Simulation summary

| compound | case | functional | remark | result |
|---|---|---|---|---|
| bare ZnO(10-10) in the wurtzite structure | ordered monolayer of the phosphonic acid C10H6F17O3P (R-PO(OH)2 → RPO3H* + H*, R = 1H,1H,2H,2H-perfluorodecyl, H* on a surface anion), coverage 1.99 molecules nm⁻², 1 per surface cell | BEEF-vdW on rev-vdW-DF2 geometries | this kind of calculation missed its lab check; such changes were mostly too negative | Φ_coated − Φ_uncoated (step in E_vac at zero band bending) 0.55 eV |
| (0001) face of bare cobalt | ordered monolayer of the amine C10H6F17N (R-NH2 → RNH2*, R = 1H,1H,2H,2H-perfluorodecyl), coverage 2.72 molecules nm⁻², 1 per surface cell | rev-vdW-DF2 | this kind of calculation missed its lab check; such changes were mostly too negative | coating-induced work function change -1.12 eV |
| bare SnO2(110) in the rutile structure | ordered monolayer of the thiol C12H23F3S (R-SH → RS* + H*, R = 12,12,12-trifluorododecyl, H* on a surface anion), coverage 4.66 molecules nm⁻², 2 per surface cell | rev-vdW-DF2 | this kind of calculation missed its lab check; sensitive to the slab's thickness; such changes were mostly too negative; may be far off, as the layer closes the slab's gap | Φ_coated − Φ_uncoated (step in E_vac at zero band bending) -0.67 eV |
| bare Ta(110) | ordered monolayer of the amine C18H39N (R-NH2 → RNH2*, R = octadecyl), 4.35 molecules per nm², 1 per cell | optB88-vdW on rev-vdW-DF2 geometries | this kind of calculation missed its lab check; such changes were mostly too negative; noisy by about 0.05 eV | coating-induced work function change -2.79 eV |
| bare monoclinic ZrO2(001) substrate | ordered monolayer of the alcohol C18H38O (R-OH → RO* + H*, R = octadecyl, H* on a surface anion), coverage 2.48 molecules nm⁻², 2 per surface cell | r²SCAN+rVV10 on rev-vdW-DF2 geometries | this kind of calculation missed its lab check; such changes were mostly too negative; the surface may rebuild to a lower form | Φ_coated − Φ_uncoated (step in E_vac at zero band bending) -1.11 eV |
| (111) face of bare silver | ordered monolayer of the sulfonic acid C6H6O3S (R-SO3H → RSO3* + ½ H2, R = phenyl), coverage 4.63 molecules nm⁻², 2 per surface cell | rev-vdW-DF2 | this kind of calculation missed its lab check; such changes were mostly too negative | coating-induced work function change -1.12 eV |
| (111) face of bare nickel | ordered monolayer of the phosphonic acid C18H39O3P (R-PO(OH)2 → RPO3* + H2, R = octadecyl), coverage 4.81 molecules nm⁻², 1 per surface cell | BEEF-vdW on rev-vdW-DF2 geometries | this kind of calculation missed its lab check; such changes were mostly too negative | coating-induced work function change -0.98 eV |
| bare Rh(111) | ordered monolayer of the thiol C11H24OS (R-SH → RS* + ½ H2, R = 11-hydroxyundecyl), 4.02 molecules per nm², 1 per cell | optB88-vdW on rev-vdW-DF2 geometries | this kind of calculation missed its lab check; such changes were mostly too negative; noisy by about 0.05 eV | coating-induced work function change -2.09 eV |
| clean h-La2O3(0001) surface | ordered monolayer of the sulfonic acid C4H10O3S (R-SO3H → RSO3* + H*, R = butyl, H* on a surface anion), coverage 3.74 molecules nm⁻², 2 per surface cell | optB88-vdW on rev-vdW-DF2 geometries | this kind of calculation missed its lab check; such changes were mostly too negative; includes a rearrangement of the surface | Φ_coated − Φ_uncoated (step in E_vac at zero band bending) -0.74 eV |
| (111) face of bare aluminum | ordered monolayer of the thiol C12H26S (R-SH → RS* + ½ H2, R = dodecyl), coverage 4.84 molecules nm⁻², 1 per surface cell | rev-vdW-DF2 | this kind of calculation missed its lab check; such changes were mostly too negative; a thicker slab binds a little more weakly | coating-induced work function change -0.85 eV |
| pristine AlN(10-10) | ordered monolayer of the carboxylic acid C12H24O2 (R-COOH → RCOO* + H*, R = undecyl, H* on a surface anion), coverage 4.32 molecules nm⁻², 2 per surface cell | rev-vdW-DF2 | this kind of calculation missed its lab check; such changes were mostly too negative | Φ_coated − Φ_uncoated (step in E_vac at zero band bending) -0.58 eV |
| pristine NiAl(110) | ordered monolayer of the thiol C4H10S (R-SH → RS* + ½ H2, R = butyl), coverage 4.33 molecules nm⁻², 1 per surface cell | r²SCAN+rVV10 on rev-vdW-DF2 geometries | this kind of calculation missed its lab check; such changes were mostly too negative | coating-induced work function change -1.41 eV |
| (110) face of bare niobium | ordered monolayer of the phosphonic acid C12H27O3P (R-PO(OH)2 → RPO3H* + ½ H2, R = dodecyl), coverage 4.34 molecules nm⁻², 1 per surface cell | optB88-vdW on rev-vdW-DF2 geometries | this kind of calculation missed its lab check; such changes were mostly too negative; noisy by about 0.05 eV | coating-induced work function change -2.29 eV |
| hydroxylated α-Al2O3(0001) (15.3 bridging OH/nm²) | ordered monolayer of the aminosilane C15H36N2Si (O-H* + R-SiMe2(NMe2) → O-SiMe2R* + HNMe2, R = 11-aminoundecyl), coverage 2.04 molecules nm⁻², 2 per surface cell | r²SCAN+rVV10 on rev-vdW-DF2 geometries | this kind of calculation missed its lab check; such changes were mostly too negative | Φ_coated − Φ_uncoated (step in E_vac at zero band bending) 0.12 eV |
| (111) face of bare gold | ordered monolayer of the thiol C6H5F9S (R-SH → RS* + ½ H2, R = 1H,1H,2H,2H-perfluorohexyl), coverage 2.29 molecules nm⁻², 1 per surface cell | r²SCAN+rVV10 on rev-vdW-DF2 geometries | this kind of calculation missed its lab check; without the metal adatoms that real thiolates bind; such changes were mostly too negative; without the herringbone reconstruction | coating-induced work function change -0.19 eV |
| pristine (101) face of TiO2 in the anatase structure | ordered monolayer of the thiol C7H8S (R-SH → RS* + H*, R = benzyl, H* on a surface anion), coverage 5.17 molecules nm⁻², 2 per surface cell | rev-vdW-DF2 | this kind of calculation missed its lab check; such changes were mostly too negative; protons moved, so the layer isn't quite the equation's product | Φ_coated − Φ_uncoated (step in E_vac at zero band bending) -1.22 eV |